DFT results

According to PET-MAD-S 1.6 (machine-learned potential), CdHg₃Zn₃Se₇ (No. 160) has a G_VRH of 18.47 GPa, a VRH-averaged elastic modulus E of 49.51 GPa, a c11 of 77.42 GPa, a c12 of 36.88 GPa, a c13 of 35.28 GPa and a c33 of 97.09 GPa. According to SevenNet-l3i5 (machine-learned potential), NiAu6In2 (C2/m) has a G_VRH of 4.05 GPa, a VRH-averaged elastic modulus E of 11.99 GPa, a ν_VRH of 0.482, a longitudinal sound velocity v_l (polycrystalline) of 2.784 km s⁻¹, a transverse acoustic velocity v_T in polycrystalline form of 0.521 km s⁻¹ and a θ_D from the mean sound velocity of 67.44 K. According to MACE-MPA-0 (machine-learned potential), HfNbCS (No. 164) has a G_VRH of 108.1 GPa, a VRH-averaged elastic modulus E of 271.8 GPa, a largest normal-mode wavenumber at the simulation cell's Brillouin-zone center of 477.8 cm-1, an energy relative to the P-6m2 ordering of -17.86 meV per atom, a ν_VRH of 0.257 and a longitudinal sound velocity v_l (polycrystalline) of 6.011 km s⁻¹. At the DFT-PBEsol level, LaFe₂Pb (No. 194) shows a G_VRH of 27.66 GPa, a VRH-averaged elastic modulus E of 74.19 GPa, a c11 of 149.7 GPa, a c12 of 108.7 GPa, a c13 of 36.33 GPa and a c33 of 92.95 GPa. According to SevenNet-0 (machine-learned potential), Y₃IrCuNiAl₃ (No. 189) has a G_VRH of 21.22 GPa, a VRH-averaged elastic modulus E of 59.06 GPa, a largest normal-mode wavenumber at the simulation cell's Brillouin-zone center of 299.2 cm-1, an energy relative to the P-6 ordering of -1.033 meV per atom, a ν_VRH of 0.392 and a longitudinal sound velocity v_l (polycrystalline) of 4.315 km s⁻¹. According to PET-OMAD-S+D3(BJ) (machine-learned potential), Be₂HgSe₃ (No. 9) has a G_VRH of 34.88 GPa, a VRH-averaged elastic modulus E of 89.75 GPa, a ν_VRH of 0.286, a longitudinal sound velocity v_l (polycrystalline) of 4.233 km s⁻¹, a transverse acoustic velocity v_T in polycrystalline form of 2.315 km s⁻¹ and a θ_D from the mean sound velocity of 286.2 K. At the SevenNet-0+D3(BJ) (machine-learned potential) level, KTaO₃ (No. 65) shows a G_VRH of 62.22 GPa, a VRH-averaged elastic modulus E of 161.2 GPa, a relative energy E_rel (reference: Pm-3m structure) of 31.60 meV per atom, a ν_VRH of 0.295, a longitudinal sound velocity v_l (polycrystalline) of 5.709 km s⁻¹ and a transverse acoustic velocity v_T in polycrystalline form of 3.078 km s⁻¹. As measured, KTaO3 (Pm-3m) has a shear modulus of 124 GPa, a Young's modulus of 316 GPa and a Poisson's ratio of 0.27. According to PET-OMat-S (machine-learned potential), CrVF6 (R-3) has a G_VRH of 37.86 GPa, a VRH-averaged elastic modulus E of 77.68 GPa, a c11 of 65.68 GPa, a c12 of -19.77 GPa, a c13 of 23.73 GPa and a c33 of 98.42 GPa. At the SevenNet-l3i5 (machine-learned potential) level, RbKSc₂As₂O (No. 107) shows a G_VRH of 21.49 GPa, a VRH-averaged elastic modulus E of 53.44 GPa, a c11 of 101.2 GPa, a c12 of 35.53 GPa, a c13 of 14.26 GPa and a c33 of 34.37 GPa. At the MACE-MPA-0 (machine-learned potential) level, AuAgNi₂In (No. 160) shows a G_VRH of 23.38 GPa, a VRH-averaged elastic modulus E of 65.07 GPa, a c11 of 124.0 GPa, a c12 of 87.68 GPa, a c13 of 77.64 GPa and a c33 of 168.6 GPa. At the DFT (LDA) level, GeBi₂Se₂Te₂ (No. 166) shows a G_VRH of 21.44 GPa, a VRH-averaged elastic modulus E of 56.83 GPa, a c11 of 79.43 GPa, a c12 of 32.45 GPa, a c13 of 47.74 GPa and a c33 of 73.56 GPa. According to SevenNet-0+D3(BJ) (machine-learned potential), Ga₄GeSb₂Te (No. 42) (Fmm2 order) has a G_VRH of 13.44 GPa, a VRH-averaged elastic modulus E of 36.37 GPa, a largest normal-mode wavenumber at the simulation cell's Brillouin-zone center of 230.3 cm-1, an energy relative to the I-42m ordering of 4.631 meV per atom, a ν_VRH of 0.353 and a longitudinal sound velocity v_l (polycrystalline) of 3.313 km s⁻¹. According to SevenNet-l3i5 (machine-learned potential), ScTe₂ (No. 71) has a G_VRH of 16.37 GPa, a VRH-averaged elastic modulus E of 43.60 GPa, a ν_VRH of 0.332, a longitudinal sound velocity v_l (polycrystalline) of 3.312 km s⁻¹, a transverse acoustic velocity v_T in polycrystalline form of 1.661 km s⁻¹ and a θ_D from the mean sound velocity of 182.7 K. According to PET-OMat-S (machine-learned potential), MgNb₂S₄ (No. 58) has a G_VRH of 53.22 GPa, a VRH-averaged elastic modulus E of 131.5 GPa, a ν_VRH of 0.236, a longitudinal sound velocity v_l (polycrystalline) of 5.930 km s⁻¹, a transverse acoustic velocity v_T in polycrystalline form of 3.487 km s⁻¹ and a θ_D from the mean sound velocity of 436.3 K. According to PET-OMat-S (machine-learned potential), TiNbCo₅Pt (No. 25) has a G_VRH of 112.8 GPa, a VRH-averaged elastic modulus E of 282.9 GPa, a ν_VRH of 0.254, a longitudinal sound velocity v_l (polycrystalline) of 5.704 km s⁻¹, a transverse acoustic velocity v_T in polycrystalline form of 3.276 km s⁻¹ and a θ_D from the mean sound velocity of 467.4 K. According to PET-OMat-S (machine-learned potential), La₃Ag₃Si₂Ge (No. 189) (on the lattice of Gd3Ag3Si2Ge) has a G_VRH of 40.65 GPa, a VRH-averaged elastic modulus E of 107.7 GPa, a c11 of 135.6 GPa, a c12 of 63.63 GPa, a c13 of 98.79 GPa and a c33 of 154.7 GPa. At the DFT-r2SCAN level, Ba₂Lu₂O₅ (No. 123) (at 20 GPa) shows a G_VRH of 53.46 GPa, a VRH-averaged elastic modulus E of 145.6 GPa, a c11 of 306.4 GPa, a c12 of 220.2 GPa and a c13 of 118.5 GPa. At the DFT-r2SCAN level, BeSnPSb (No. 9) (on the lattice of BeSnPAs) shows a G_VRH of 48.20 GPa, a VRH-averaged elastic modulus E of 124.8 GPa, a ν_VRH of 0.294, a longitudinal sound velocity v_l (polycrystalline) of 5.462 km s⁻¹, a transverse acoustic velocity v_T in polycrystalline form of 2.950 km s⁻¹ and a θ_D from the mean sound velocity of 355.2 K. According to PET-MAD-S 1.6 (machine-learned potential), MgAuF₅ (No. 2) has a G_VRH of 21.91 GPa, a VRH-averaged elastic modulus E of 56.00 GPa, a ν_VRH of 0.278, a longitudinal sound velocity v_l (polycrystalline) of 3.599 km s⁻¹, a transverse acoustic velocity v_T in polycrystalline form of 1.996 km s⁻¹ and a θ_D from the mean sound velocity of 277.0 K. At the PET-OMAD-S (machine-learned potential) level, Ga₄Al₂As₃Bi₃ (No. 156) (on the lattice of Ga4Al2As3Sb3) shows a G_VRH of 21.75 GPa, a VRH-averaged elastic modulus E of 58.27 GPa, a c11 of 90.75 GPa, a c12 of 43.19 GPa, a c13 of 43.23 GPa and a c33 of 105.4 GPa. According to PET-OMat-S (machine-learned potential), Ag4TiTe4 (I-42m) has a G_VRH of 12.70 GPa, a VRH-averaged elastic modulus E of 33.91 GPa, a c11 of 48.16 GPa, a c12 of 26.13 GPa, a c13 of 28.06 GPa and a c33 of 47.62 GPa. According to MACE-MPA-0 (machine-learned potential), Mg₃GeO (No. 221) has a G_VRH of 46.46 GPa, a VRH-averaged elastic modulus E of 116.6 GPa, a c11 of 135.4 GPa, a c12 of 51.20 GPa, a c44 of 49.61 GPa and a ν_VRH of 0.255. At the DFT-r2SCAN level, MgCd₂Te₃ (No. 8) (on the lattice of MgZn2Te3) shows a G_VRH of 9.53 GPa, a VRH-averaged elastic modulus E of 27.36 GPa, a ν_VRH of 0.435, a longitudinal sound velocity v_l (polycrystalline) of 3.790 km s⁻¹ and a transverse acoustic velocity v_T in polycrystalline form of 1.284 km s⁻¹. At the DFT-r2SCAN level, BaSnV₂O₈ (No. 164) (on the lattice of BaTiV2O8) shows a G_VRH of 30.03 GPa, a VRH-averaged elastic modulus E of 81.69 GPa, a c11 of 156.9 GPa, a c12 of 95.04 GPa and a c13 of 61.68 GPa. According to MACE-MPA-0 (machine-learned potential), In₃AlAs₂Sb₂ (No. 115) has a G_VRH of 21.51 GPa, a VRH-averaged elastic modulus E of 56.36 GPa, a c11 of 83.90 GPa, a c12 of 22.63 GPa, a c13 of 41.56 GPa and a c33 of 65.86 GPa. According to SevenNet-0 (machine-learned potential), HfMgTi₂Bi₂ (No. 107) has a G_VRH of 14.11 GPa, a VRH-averaged elastic modulus E of 39.38 GPa, a c11 of 73.53 GPa, a c12 of 47.67 GPa, a c13 of 57.75 GPa and a c33 of 114.5 GPa. According to DFT-HSE06, ScAgLiAl (No. 216) has a G_VRH of 54.36 GPa, a VRH-averaged elastic modulus E of 132.6 GPa, a c11 of 118.4 GPa, a c12 of 59.16 GPa, a c44 of 81.56 GPa and a ν_VRH of 0.220. At the EAM (force field) level, Cu5Al7 (Amm2) shows a G_VRH of 29.33 GPa, a VRH-averaged elastic modulus E of 80.07 GPa, a ν_VRH of 0.365, a longitudinal sound velocity v_l (polycrystalline) of 5.411 km s⁻¹, a transverse acoustic velocity v_T in polycrystalline form of 2.494 km s⁻¹ and a θ_D from the mean sound velocity of 340.2 K. At the EAM (force field) level, MoAl₃ (No. 194) shows a G_VRH of 23.19 GPa, a VRH-averaged elastic modulus E of 62.40 GPa, a c11 of 112.5 GPa, a c12 of 55.39 GPa, a c13 of 36.32 GPa and a c33 of 124.2 GPa. According to PET-MAD-S 1.6+D3(BJ) (machine-learned potential), CaAt₂ (No. 164) has a G_VRH of 7.56 GPa, a VRH-averaged elastic modulus E of 19.20 GPa, a c11 of 24.80 GPa, a c12 of 7.48 GPa, a c13 of 9.03 GPa and a c33 of 23.87 GPa. According to PET-OMat-S (machine-learned potential), IrAgPtNiAl₄ (No. 47) has a G_VRH of 46.93 GPa, a VRH-averaged elastic modulus E of 128.0 GPa, a ν_VRH of 0.363, a longitudinal sound velocity v_l (polycrystalline) of 4.763 km s⁻¹, a transverse acoustic velocity v_T in polycrystalline form of 2.207 km s⁻¹ and a θ_D from the mean sound velocity of 305.2 K. At the SevenNet-0 (machine-learned potential) level, Ti2Ni4ZnAl (P-3m1) (on the lattice of Hf2Ni4ZnAl) shows a G_VRH of 31.95 GPa, a VRH-averaged elastic modulus E of 87.33 GPa, a c11 of 153.8 GPa, a c12 of 90.30 GPa, a c13 of 78.79 GPa and a c33 of 180.1 GPa.